[DFT-HSE06] interstitial O atom in the vicinity of the a-HfO2/a-InGa3Zn2O8 interface, 1.1 Å past interface 1 into the amorphous InGa3Zn2O8, for q = +2 bound to 1 Hf + 1 O, for q = -2 bound to 1 Ga + 1 Hf + 1 In (remark: one site in one model; includes a wider rearrangement of the stack; not converged with the cell's size; this method missed its lab check): defect level (0/-2) above EV of a-InGa3Zn2O8 = 1.73 eV, (0/-2) charge transition level below the CBM of amorphous InGa3Zn2O8 = 1.13 eV, defect level (0/-2) above EV of a-HfO2 = 1.20 eV, (0/-2) charge transition level below the CBM of amorphous HfO2 = 4.35 eV
[HISS] interstitial O atom in the vicinity of the a-Al2O3/a-InGa3Zn2O8 interface, 6.9 Å inside a-InGa3Zn2O8 from interface 2, coordinated by 2 O (q = +2) or by 1 Ga and 2 In (q = -2) (remark: one site in one model; a metastable level in HSE06; includes a wider rearrangement of the stack; the defect moves or rebonds away from this site; its depth differs with its charge; the same calculation in HSE06 missed its lab check): defect level (+1/-2) above EV of a-InGa3Zn2O8 = 2.15 eV